Calculated properties

Compound	Case	Theory	Remark	top zone-centre optical mode [cm-1]
Ruddlesden-Popper Ba2ZrO4	pressure: 12 GPa	r2SCAN+D3(BJ)	without LO-TO splitting	621